Calculated properties

Compound	System	Theory	Remark	Result
substitutional W on Al sites at the (112)[1-10] symmetric tilt grain boundary of θ-phase CuAl$_{2}$	areal solute density 1/0.83 nm⁻²	RPBE	not checked against measurements; the fracture surfaces are metastable	change in ideal work of separation per segregant atom, Rice-Wang thermodynamic model, segregant remaining at its as-fractured site (negative if embrittling) 1.37 eV
W on the Si site at the Σ11 (113)[1-10] symmetric tilt grain boundary in fluorite CoSi$_{2}$	areal solute density 1/0.94 nm⁻²	RPBE	not checked against measurements; the fracture surfaces are metastable	change in ideal work of separation per segregant atom, Rice-Wang thermodynamic model, segregant remaining at its as-fractured site (negative if embrittling) 0.70 eV
Ta-doped Rh Σ5 (310)[001] symmetric tilt grain boundary (fcc)	areal solute density 1/0.91 nm⁻²	RPBE	only its sign in r2SCAN was checked against measurements	Rice-Wang change in cleavage work per impurity atom (negative when embrittling), impurity at its minimum-energy site on either cleaved surface -0.15 eV
Co at the [001] Σ13 (320) symmetric tilt grain boundary in fcc Cu	areal solute density 1/0.69 nm⁻²	RPBE	only its sign in r2SCAN was checked against measurements	change in ideal work of separation per segregant atom, Rice-Wang thermodynamic model, segregant remaining at its as-fractured site (negative if embrittling) 0.30 eV
manganese at the Σ7 (0001) twist grain boundary in hexagonal close-packed ruthenium	areal solute density 1/1.33 nm⁻²	GGA-PBEsol	only its sign in r2SCAN was checked against measurements	Rice-Wang change in cleavage work per impurity atom (negative when embrittling), impurity at its minimum-energy site on either cleaved surface -0.02 eV
S in the Σ5 (001) twist grain boundary of FCC Ir	areal solute density 1/0.74 nm⁻²	RPBE	only its sign in r2SCAN was checked against measurements	change in ideal work of separation per segregant atom, Rice-Wang thermodynamic model, segregant remaining at its as-fractured site (negative if embrittling) -2.93 eV
Co at the coincidence interface of Ru(0001) with Ta-terminated WC-type TaN(0001)	one solute atom per 1.01 nm², matched at 16:13 surface cells, rotated by 13.9°, TaN strained by 2.2% and 2.2%	GGA-PBEsol	the same calculation in r2SCAN missed its lab check; an idealized interface, with no sites tried inside the TaN; the conductor would break within itself first	Δ(2γ_int) per solute atom in the Rice-Wang model, solute on the Ru fracture surface (negative = embrittling) 0.40 eV
As substituting for Si at the coincidence interface of tetragonal WSi2(110) with Si-terminated 3C-SiC(111)	one solute atom per 0.71 nm², matched at 4:9 surface cells, rotated by 0.2°, SiC strained by -1.7% and -2.5%	GGA-PBEsol	the same calculation in r2SCAN missed its lab check; an idealized interface, with no sites tried inside the SiC; includes a transfer of charge that parted faces wouldn't have	change in ideal work of separation per segregant atom, Rice-Wang thermodynamic model, segregant on the SiC fracture surface (negative if embrittling) -0.95 eV
interstitial C at the Σ11 (113)[1-10] symmetric tilt grain boundary in L12 Al3Sc	areal solute density 1/1.11 nm⁻²	r2SCAN meta-GGA	not checked against measurements	Rice-Wang change in cleavage work per impurity atom (negative when embrittling), impurity at its minimum-energy site on either cleaved surface -0.32 eV; areal change in separation energy caused by the solute, for the most favorable site on either fracture surface -0.05 J m-2; free surface segregation energy E$_{seg}$ (bulk Al$_{3}$Sc interstitial reference, solute in its lowest-energy site on either fracture surface, exothermic negative) -0.76 eV
C interstitial at the coincidence-lattice interface between Al$_{3}$Sc(111) and Ru(0001)	one solute atom per 0.87 nm², with Ru strained 2.7% and 2.7% to fit a 3:13 surface-cell match at 16.1° rotation	GGA-PBEsol	the same calculation in r2SCAN missed its lab check; an idealized interface, with no sites tried inside the Ru; the conductor would break within itself first	change in ideal work of separation per segregant atom, Rice-Wang thermodynamic model, segregant on the Al$_{3}$Sc fracture surface (negative if embrittling) -0.17 eV
Al replacing Co at the commensurate interface of B20 CoSi(001) with O-terminated α-quartz SiO$_{2}$(0001)	1 solute per 1.54 nm², 8:7 surface unit cell match, twist angle 0°, SiO$_{2}$ strain 2.9% and 1.8%	r2SCAN meta-GGA	this method missed its lab check; an idealized interface, with no sites tried inside the SiO2; the partner has distorted; the host has moments that may be an artifact; the interface was relaxed in a higher electronic state; the fracture surfaces are metastable; the conductor would break within itself first; the bare oxygen-rich face may have a lower form	change in ideal work of separation per segregant atom, Rice-Wang thermodynamic model, segregant on the CoSi fracture surface (negative if embrittling) -0.61 eV; change in ideal work of separation per unit area on solute segregation, solute remaining on the CoSi surface -0.06 J m-2
interstitial H at the coincidence interface of Al3Sc(111) with two sheets of graphene	solute coverage of one atom per 0.87 nm², surface unit cells matched 3:16, relative rotation 30°, 1.8% and 1.8% strain on graphene	rev-vdW-DF2	the same calculation in r2SCAN missed its lab check; an idealized interface, with no sites tried inside the graphene	change in ideal work of separation per segregant atom, Rice-Wang thermodynamic model, segregant on the Al$_{3}$Sc fracture surface (negative if embrittling) 0.02 eV
Cl at the coincidence interface of Rh(111) with N-terminated WC-type TaN(0001)	one solute atom per 1.00 nm², matched at 16:13 surface cells, rotated by 13.9°, TaN strained by 1.5% and 1.5%	GGA-PBEsol	the same calculation in r2SCAN missed its lab check; an idealized interface, with no sites tried inside the TaN; the fracture surfaces are metastable	change in ideal work of separation per segregant atom, Rice-Wang thermodynamic model, segregant on the TaN fracture surface (negative if embrittling) -4.54 eV
H in an interstitial site of the Σ3 (111)[1-10] symmetrical tilt boundary in CsCl-structured NiAl	areal solute density 1/0.57 nm⁻²	GGA-PBEsol	not checked against measurements	Rice-Wang change in cleavage work per impurity atom (negative when embrittling), impurity at its minimum-energy site on either cleaved surface -0.48 eV
Ta solute at the Σ9(114)[1-10] STGB in bcc Mo	areal solute density 1/0.84 nm⁻²	RPBE	only its sign in r2SCAN was checked against measurements	change in ideal work of separation per segregant atom, Rice-Wang thermodynamic model, segregant remaining at its as-fractured site (negative if embrittling) 0.50 eV
Si-site Mn at the (110) twin boundary in NiSi (MnP structure type)	areal solute density 1/0.68 nm⁻²	RPBE	not checked against measurements; the fracture surfaces are metastable	Rice-Wang change in cleavage work per impurity atom (negative when embrittling), impurity at its minimum-energy site on either cleaved surface -0.09 eV
interstitial N at the coincidence interface of Si-terminated CoSi2(111) with β-Si3N4(0001)	one solute atom per 0.49 nm², matched at 4:1 surface cells, rotated by 0°, Si3N4 strained by -1.2% and -1.2%	GGA-PBEsol	the same calculation in r2SCAN missed its lab check; an idealized interface, with no sites tried inside the Si3N4; the fracture surfaces are metastable; includes a transfer of charge that parted faces wouldn't have	change in ideal work of separation per segregant atom, Rice-Wang thermodynamic model, segregant on the Si$_{3}$N$_{4}$ fracture surface (negative if embrittling) 0.77 eV
Cl substituting for Mo at the coincidence interface of tetragonal MoSi2(110) with Si-terminated 3C-SiC(111)	1 solute per 0.71 nm², 4:9 surface unit cell match, twist angle 0.1°, SiC strain -2% and -2.3%	RPBE	the same calculation in r2SCAN missed its lab check; an idealized interface, with no sites tried inside the SiC	change in ideal work of separation per segregant atom, Rice-Wang thermodynamic model, segregant on the MoSi$_{2}$ fracture surface (negative if embrittling) -2.72 eV
tetragonal MoSi$_{2}$(110)/TiN(111) CSL heterointerface (N-terminated TiN) with interstitial O	1 solute per 0.71 nm², 4:9 surface unit cell match, twist angle 0.1°, TiN strain 0.9% and 0.6%	GGA-PBEsol	the same calculation in r2SCAN missed its lab check; an idealized interface, with no sites tried inside the TiN; the fracture surfaces are metastable	change in ideal work of separation per segregant atom, Rice-Wang thermodynamic model, segregant on the MoSi$_{2}$ fracture surface (negative if embrittling) -0.72 eV
Al at the Cu(111)/B1-TaN(111) CSL interface (Ta termination)	1 solute per 0.72 nm², 13:9 surface unit cell match, twist angle 13.9°, TaN strain -2.3% and -2.3%	r2SCAN meta-GGA	this method missed its lab check; an idealized interface, with no sites tried inside the TaN; the partner has distorted; the conductor would break within itself first	Δ(2γ_int) per solute atom in the Rice-Wang model, solute on the Cu fracture surface (negative = embrittling) 0.02 eV; ΔW$_{sep}$ (solute on the Cu fracture surface) 0.00 J m-2
Co substituting for Al at the Σ5 (310)[001] symmetric tilt grain boundary in RuAl with the CsCl structure	areal solute density 1/0.84 nm⁻²	RPBE	not checked against measurements; the host has moments that may be an artifact	change in ideal work of separation per segregant atom, Rice-Wang thermodynamic model, segregant remaining at its as-fractured site (negative if embrittling) 0.45 eV
Sn substituting for Ti at the (011) twin boundary in C54 TiSi2	one solute atom per 1.13 nm², with a the shortest axis and c the longest	GGA-PBEsol	not checked against measurements; the fracture surfaces are metastable	change in ideal work of separation per segregant atom, Rice-Wang thermodynamic model, segregant remaining at its as-fractured site (negative if embrittling) -3.08 eV
H at the Ir/TiN coincidence phase boundary with (111) planes facing each other and Ti-terminated TiN	1 solute per 1.02 nm², 16:13 surface unit cell match, twist angle 13.9°, TiN strain 0.8% and 0.8%	GGA-PBEsol	the same calculation in r2SCAN missed its lab check; an idealized interface, with no sites tried inside the TiN; the conductor would break within itself first	Δ(2γ_int) per solute atom in the Rice-Wang model, solute on the Ir fracture surface (negative = embrittling) -0.68 eV
Si at the coincidence interface of Rh(111) with Si-terminated 3C-SiC(111)	one solute atom per 0.75 nm², matched at 4:3 surface cells, rotated by 30°, SiC strained by 0.7% and 0.7%	r2SCAN meta-GGA	this method missed its lab check; an idealized interface, with no sites tried inside the SiC; the conductor would break within itself first	Δ(2γ_int) per solute atom in the Rice-Wang model, solute on the Rh fracture surface (negative = embrittling) -0.49 eV; ΔW$_{sep}$ (solute on the Rh fracture surface) -0.10 J m-2
S substituting for Co at the coincidence interface of CoAl(110) with Si-terminated 3C-SiC(111)	one solute atom per 0.90 nm², matched at 8:11 surface cells, rotated by 12.4°, SiC strained by 3.1% and -3.3%	r2SCAN meta-GGA	this method missed its lab check; an idealized interface, with no sites tried inside the SiC; the host has moments that may be an artifact; the interface was relaxed in a higher electronic state	change in ideal work of separation per segregant atom, Rice-Wang thermodynamic model, segregant on the CoAl fracture surface (negative if embrittling) -1.37 eV; change in ideal work of separation per unit area on solute segregation, solute remaining on the CoAl surface -0.24 J m-2
F interstitial at the coincidence-lattice interface between Al$_{3}$Sc(111) and Ti(0001)	one solute atom per 0.87 nm², with Ti strained -1.6% and -1.6% to fit a 1:4 surface-cell match at 0° rotation	GGA-PBEsol	the same calculation in r2SCAN missed its lab check; an idealized interface, with no sites tried inside the Ti; the conductor would break within itself first	change in ideal work of separation per segregant atom, Rice-Wang thermodynamic model, segregant on the Al$_{3}$Sc fracture surface (negative if embrittling) -1.08 eV
Sb on the Si site at the Σ11 (113)[1-10] symmetric tilt grain boundary in fluorite NiSi$_{2}$	areal solute density 1/0.72 nm⁻²	RPBE	not checked against measurements	change in ideal work of separation per segregant atom, Rice-Wang thermodynamic model, segregant remaining at its as-fractured site (negative if embrittling) -0.53 eV
S at the Mo(110)/TiN(111) coincidence interface with Ti-terminated TiN	1 solute per 0.98 nm², 14:13 surface unit cell match, twist angle 0.8°, TiN strain 0.2% and -2.7%	r2SCAN meta-GGA	this method missed its lab check; an idealized interface, with no sites tried inside the TiN	Δ(2γ_int) per solute atom in the Rice-Wang model, solute on the Mo fracture surface (negative = embrittling) -3.22 eV; ΔW$_{sep}$ (solute on the Mo fracture surface) -0.52 J m-2
W substituting for Ir at the Σ3 (112)[1-10] symmetric tilt grain boundary in CsCl-type IrAl	one solute atom per 0.88 nm²	r2SCAN meta-GGA	not checked against measurements	Rice-Wang change in cleavage work per impurity atom (negative when embrittling), impurity at its minimum-energy site on either cleaved surface 0.44 eV; areal change in separation energy caused by the solute, for the most favorable site on either fracture surface 0.08 J m-2; surface segregation energy from a substitutional site in bulk IrAl, solute at its most stable site on either fracture surface (negative if bound) 0.18 eV
interstitial N at the metastable form of the coincidence interface of NiAl(110) with N-terminated wurtzite AlN(000-1)	1 solute per 0.93 nm², 8:11 surface unit cell match, twist angle 12.4°, AlN strain 3.7% and -2.7%	RPBE	the same calculation in r2SCAN missed its lab check; an idealized interface, with no sites tried inside the AlN; the clean interface may be only metastable; the conductor would break within itself first; the fracture surfaces are metastable	change in ideal work of separation per segregant atom, Rice-Wang thermodynamic model, segregant on the NiAl fracture surface (negative if embrittling) -0.57 eV
interstitial C at the coincidence interface of B20 CoSi(001) with two sheets of graphene	solute coverage of one atom per 0.77 nm², surface unit cells matched 4:15, relative rotation 15°, 0.8% and -3% strain on graphene	r²SCAN+rVV10	the same calculation in r2SCAN missed its lab check; an idealized interface, with no sites tried inside the graphene; may not be fully relaxed; the host has moments that may be an artifact; the interface was relaxed in a higher electronic state	Rice-Wang strengthening energy η per solute atom (η < 0 for embrittlement, solute on the graphene side after separation) 4.72 eV; change in the work of separation per area (solute on the graphene fracture surface) 0.99 J/m²
interstitial H at the coincidence interface of tetragonal MoSi2(110) with Ta-terminated WC-type TaN(0001)	one solute atom per 0.71 nm², matched at 4:9 surface cells, rotated by 0.1°, TaN strained by 2.8% and 2.5%	r2SCAN meta-GGA	this method missed its lab check; an idealized interface, with no sites tried inside the TaN; the host has moments that may be an artifact; the conductor would break within itself first	change in ideal work of separation per segregant atom, Rice-Wang thermodynamic model, segregant on the MoSi$_{2}$ fracture surface (negative if embrittling) -0.40 eV; change in ideal work of separation per unit area on solute segregation, solute remaining on the MoSi$_{2}$ surface -0.09 J m-2